DFT results

Crystal & Symmetry & Functional & Calculated minimum direct band gap [eV] \\
\hline
In$_2$Ga$_3$P$_2$As$_3$ & Imm2 & DFT-r2SCAN & 0.779 \\